{"formula": "ZnF2(101) covered by Nb2O5(100)", "xc": "r2SCAN+rVV10", "interface separation energy [J m-2]": 2.06, "shortest nearest-neighbor distance across the interface [Å]": 2.00, "interface dipole [eV]": 0.0858}
{"formula": "Cu2ZnGeSe4(101)/CuGaSe2(101) heterojunction", "xc": "r2SCAN+rVV10 with HSE06 band edges", "valence band discontinuity ΔE_v (positive if higher in Cu2ZnGeSe4) [eV]": 0.313, "conduction band discontinuity ΔE_c (positive if higher in Cu2ZnGeSe4) [eV]": -0.255}